Simulation summary

Within PET-OMat-S (machine-learned potential), Co6ZrSi4 (P-6m2) is found to have a bulk modulus of 204 GPa. Within PET-MAD-S 1.6 (machine-learned potential), Ru6Al5Pb (Cmmm) is found to have a bulk modulus of 197 GPa. Within PET-MAD-S 1.6 (machine-learned potential), Ga3Al2P4As (R3m) is found to have a bulk modulus of 76 GPa. NbZr2N (Immm) was studied in MACE-MPA-0 (machine-learned potential), where its bulk modulus equals 130 GPa. WCuAl (Imma) was studied in PET-OMAD-S (machine-learned potential), where its bulk modulus equals 199 GPa. Within SOGGA11, HfMnAuRh (F-43m) is found to have a bulk modulus of 139 GPa. Within r²SCAN, Mg3Hg2S5 (I-4m2) (on the lattice of Mg3Hg2Se5) is found to have a bulk modulus of 31 GPa. Within r²SCAN, RbGeBi (P6_3mc) is found to have a bulk modulus of 25 GPa. Within r²SCAN, MoCoSi (F-43m) is found to have a bulk modulus of 220 GPa. Nb2Ir2In (P4/mbm) was studied in MACE-MPA-0 (machine-learned potential), where its bulk modulus equals 167 GPa. MgZn4S3Se2 (I-4m2) (on the lattice of CdZn4S3Se2) was studied in GGA-PBEsol, where its bulk modulus equals 64 GPa. CsCrS2O8 (P-3) was studied in MACE-MPA-0 (machine-learned potential), where its bulk modulus equals 33 GPa. Within PET-OMat-S (machine-learned potential), HfNbCrN3 (C2/m) (remark: not the ground state) is found to have a bulk modulus of 251 GPa. Within SevenNet-l3i5 (machine-learned potential), V3Cr3Sb2 (R32) is found to have a bulk modulus of 192 GPa. As measured, unstrained SnTe (cubic, Fm-3m) has a bulk modulus of 43.3 GPa (single crystal, 250 K, from single-crystal elastic constants). tin telluride (P6_3/mmc) (in the unit cell of PbTe) was studied in PET-MAD-S 1.6 (machine-learned potential), where its bulk modulus equals 30 GPa. Within MACE-MPA-0 (machine-learned potential), Co5Ni2Si2Ge2 (P3m1) is found to have a bulk modulus of 181 GPa.